Simulation summary

## clean (10-10)-oriented AlN surface, surface Al atom (bonded to 3 N, and to O of the adsorbate; level with the adsorbate-free surface's top heavy atom; one of 5 alike) beside reacted W(CO)6 (split into C6O5W (on Al and N) and O (on Al)), adsorbed at an areal density of 1.08/nm²
PBEsol ΔSCF on r2SCAN+rVV10 geometries results
remark: its lab check passed, but had no case like this; other products may be lower
Al 2p3/2 binding energy shift relative to the substrate peak: 0.59 eV

## reaction Ru(hfac)2(CO)2* → Ru(hfac)2(CO)* + CO* on Ru(0001) precovered with 0.6 hfac per nm², 1.59 nm² cell, hfac: hexafluoroacetylacetonate
harmonic transition-state theory on optB88-vdW//rev-vdW-DF2 results
remark: the same calculation in rev-vdW-DF2 missed its lab check on clean surfaces' barriers; any barrier to entering the layer is left out; may be too fast, as any rise to the separated fragments isn't counted
base-10 logarithm of the reaction probability per incident gas molecule at 300 °C, if not blocked by the layer: 0.0

## reaction IrCp(CO)2* → IrCp(CO)* + CO* on Ir(111) precovered with 5.6 NH per nm², simulation cell of 1.61 nm² in the surface plane
optB88-vdW//rev-vdW-DF2 results
remark: the same calculation in rev-vdW-DF2 missed its lab check on clean surfaces' barriers; the layer has a lower arrangement that the search missed; counts from the reactant's rearranged layer; the top may be too high, as its layer is in a higher form than the reactant's; the search may have missed a lower arrangement of the layer
apparent activation energy relative to the gas-phase reactant: -1.82 eV

## InAlP2 in space group P-4m2 doped to 3.4×10²⁰ cm⁻³ with Se on the P sublattice (1.56% of sites), ordered alloy, neutral dopants in a periodic supercell, undoped r2SCAN lattice parameters, without SOC
TASK on r2SCAN geometries results
remark: not checked against measurements
energy of the conduction-band valley on the Γ→Z line at 0.21 of its length relative to the CB minimum, undoped host: 0.109 eV
doping-induced change in the energy of the conduction valley at 0.21 of the way along Γ→Z relative to the CBM: 0.004 eV
energy of the conduction valley at R relative to the band edge in the undoped host: 0.103 eV
variation with doping of E_c,R − E_CBM: 0.008 eV

## V_O in amorphous In-W-Zn-O (In:W:Zn = 3:1:2 at. ratio), site mean, E_F set to the CBM, μ = ½E(O2)
DD-PBE0 results
remark: a learned potential made the glass; not checked against measurements; single trapped electrons weren't searched, and may be lower in hybrids; some of its traps are shallow in r2SCAN, and may ionise in a larger cell; at some sites another trap is over 1 eV lower
energy of formation for charge state 0: 3.38 eV

## decomposition of adsorbed CoH(PF3)4 to adsorbed CoH(PF3)3 and adsorbed PF3 on the Co(0001) surface
harmonic transition-state theory on optB88-vdW//rev-vdW-DF2 results
remark: the same calculation in rev-vdW-DF2 missed its lab check on barriers; it probably has a faster way to split; the saddle is mainly another motion than the bond's breaking
log₁₀ of the forward rate constant k_f (s⁻¹) at 200 °C: 6.8
log₁₀ of the forward rate constant k_f (s⁻¹) at 300 °C: 7.7
log₁₀ of the forward rate constant k_f (s⁻¹) at 400 °C: 8.4
lg(k_rev/s⁻¹) at 300 °C, site-normalised, unit coverages: -10.9
log10 of the reaction probability per incident gas molecule at 300 °C: -3.4

## short-circuited Pt/o-Hf0.5Zr0.5O2/Pt heterostructure (polar Pca2_1 phase, all layers (111)-oriented), 6 cation planes thick, ordered alloy, fcc Pt strained to fit the film, abrupt single-domain model, polarization counted from cubic fluorite, with 1/2 N added for each outermost cation at its top interface, polarized away from the top interface
LDA on r2SCAN+rVV10 geometries results
remark: not checked against measurements; an electrode reconstructed; an electrode reconstructed in the reference capacitor
ΔΦ_Bn (top interface, vs. stoichiometric interface): 0.42 eV

## amorphous Ga-Zn mixed oxide with a molar Ga-to-Zn ratio of 5:1, Ga atom (bonded to 4 O at 1.85 to 1.86 Å), quenched sample no. 7, free of defects
HSE06 on r2SCAN geometries results
remark: such values missed their lab check; a learned potential made the glass
NQCC C_Q for Ga-71: -9.5 MHz